{"compound": "gas-phase reaction Al(CH3)3 + B(OH)(OSiH3)2 → Al(OB(OSiH3)2)(CH3)2 + CH4", "system": "second reactant: a molecular model of boron's hydroxyl; surface modeled: silica", "method": "PW6B95-D3(BJ)//ωB97X-D3(BJ)", "remark": "not checked against measurements", "enthalpic barrier at 298 K from infinitely separated reactants along the singlet reaction path [kJ mol⁻¹]": -13.5}
{"compound": "free pair of neutral fluorine and cadmium atoms", "system": "ΔE = E_pair − ΣE_atom, lowest electronic state identified", "method": "scalar-relativistic ωB97M-V", "remark": "not checked against measurements", "pair interaction energy at an interatomic distance of 1.8 Å [eV]": -2.234}
{"compound": "hydroxylated monoclinic HfO2 (-111) facet with 2.3 terminal OH and 2.3 μ-OH groups per nm²", "system": "Cl atom (in Cl3Hf; bonded to Hf) of reacted HfCl4 (split into Cl3Hf (on Hf and O) and Cl (on Hf)), adsorbate coverage of 0.76 per nm²", "method": "PBEsol ΔSCF on r2SCAN+rVV10 geometries", "remark": "not checked against measurements; other products may be lower", "Cl 2p3/2 binding energy shift relative to Cl bonded to Hf in gas-phase HfCl4 [eV]": -2.71}
{"compound": "aqueous cleavage of the Si-H bond of SiH(SiH3)2-H (a cluster model of silicon) by OH⁻ with N(CH3)4⁺", "system": "extra explicit H2O: 3, etchant: 1 mol/L, preassociated, mechanism: associative", "method": "ωB97M-V/C-PCM//B3LYP-D4", "remark": "this method missed its lab check; rough, as its top isn't a saddle", "activation free energy at 25 °C (largest rise from the reactants or any earlier minimum) [kJ mol⁻¹]": 59.4, "log10(k_Eyring/s⁻¹) per bond at 25 °C with 1 mol/L pre-associated etchant": 2.4}
{"compound": "Si dangling bond back-bonded to two O atoms and one Si atom near the SiO2/Si0.75Ge0.25(110) interface (Si0.75Ge0.25 strained to Si)", "system": "1.4 Å into the amorphous SiO2 from interface 1, total charge 0, reaction: Si• + HCl → Si-Cl + H", "method": "HSE06 hybrid DFT", "remark": "one path at one site in one model; not checked against measurements", "ETS − EIS [eV]": 0.64, "reverse reaction barrier [eV]": 0.68, "ΔE_rxn [eV]": -0.04}
{"compound": "a-In-Zn-O (cation ratio In:Zn = 1:5)", "system": "O atom (bonded to 2 In and 2 Zn; 3.46 Å from the defect) at an O vacancy (charge 0; the missing O was bonded to 4 Zn; nearest metals Zn at 1.7 Å, Zn at 1.9 Å, Zn at 2.1 Å, Zn at 2.8 Å and Zn at 2.9 Å)", "method": "r2SCAN meta-GGA", "remark": "not checked against measurements; a learned potential made the glass; it may ionize in a larger cell; with the core hole its sign may differ", "O 1s XPS binding energy shift (initial-state approximation) referenced to the mean of all O sites in the defect-free film [eV]": -0.01, "O 1s binding energy shift in the initial-state approximation, relative to the same atom without the defect [eV]": -0.11}
{"compound": "a free-standing (100) film of 7 cation layers cut from antipolar orthorhombic (Pbca) ZrO2", "system": "indexed on a 10.1 × 5.3 × 5.1 Å cell, bare", "method": "LDA on r2SCAN+rVV10 geometries", "remark": "not checked against measurements", "E_surf (mean of both faces) [J/m2]": 2.11, "ΔE vs. bulk monoclinic (P21/c) [meV per cation]": 530.7, "bulk energy of the parent phase with respect to monoclinic P21/c bulk [meV per cation]": 26.4, "absolute vacuum-level difference between the two surfaces [eV]": 0.12}
{"compound": "[Fe(C6H4NO2)(H2O)4]²⁺ complex in water", "system": "octahedral, sextet, ligand bound by 1 carboxyl O and 1 ring N; ligand, in any protonation state: picolinate", "method": "B3LYP-D4/C-PCM with no outer waters", "d(Fe–O_carboxyl) [Å]": 1.935, "Fe–N(ring) bond length [Å]": 2.109, "shortest Fe–O(water) distance [Å]": 2.065, "greatest iron–oxygen bond length to an aqua ligand [Å]": 2.076}
{"compound": "amorphous mixed oxide of indium, gallium and zinc in the atomic proportions 3:1:2", "system": "O atom (neighbours Ga at 1.87 Å (which has 4 O), Zn at 1.98 Å (4 O), Zn at 1.99 Å (4 O), In at 2.54 Å (4 O); 3.35 Å from the defect) at an O vacancy (charge 0; the missing O was bonded to 2 In and 1 Ga; nearest metals Ga at 1.5 Å, In at 1.8 Å, In at 2.5 Å, Ga at 3.4 Å and Zn at 3.5 Å)", "method": "r2SCAN with half a core hole", "remark": "such values missed their lab check; a learned potential made the glass", "O K-edge XAS onset shift vs. the same atom in the defect-free structure [eV]": -0.76, "O K-edge NEXAFS centroid shift referenced to the same atom without the defect [eV]": 0.06}
{"compound": "Cl2 adsorption complex on OH-covered amorphous InGaZnO4, with 6.9 OH groups/nm²", "system": "undissociated, 0.86 molecules/nm²", "method": "r2SCAN+rVV10", "remark": "not checked against measurements; one small patch, and a learned potential made the glass; the surface is metastable, as it has a lower form", "E_ads (negative for stable adsorption) [eV]": -0.64}
{"compound": "initially bare (10-10)-oriented GaN after a surface uptake of 1.0 × 10¹⁴ HCl/cm²", "system": "reaction HCl(g) → HCl(surface, split or whole), 0.99 nm² slab cell", "method": "RPA@PBEsol//r2SCAN+rVV10", "remark": "not checked against measurements", "mean energy change of the reaction on going from zero to this coverage [eV]": -2.96}
{"compound": "amorphous In-Ga-Zn oxide (In:Ga:Zn = 1:1:2)", "system": "O atom (bonded to 1 In, 1 Ga and 1 Zn; to 2 In, 1 Ga and 1 Zn without the defect; 2.63 Å from the defect) at an O vacancy holding one H (charge -1; as H on metal; the missing O was bonded to 1 In, 1 Ga and 2 Zn; nearest metals In at 1.7 Å, In at 2.1 Å, Zn at 2.2 Å, Ga at 2.7 Å and Zn at 3.2 Å)", "method": "r2SCAN meta-GGA", "remark": "not checked against measurements; a learned potential made the glass; metals trap two of the electrons, and in HSE06 such forms are almost never as stable as charge +1; includes a lasting rearrangement of the glass; without the cell's charged background, about 0.2 eV higher per unit of positive charge; with the core hole its sign may differ", "O 1s XPS binding energy shift (initial-state approximation) referenced to the mean of all O sites in the defect-free film [eV]": -0.20, "O 1s binding energy shift in the initial-state approximation, relative to the same atom without the defect [eV]": -0.27}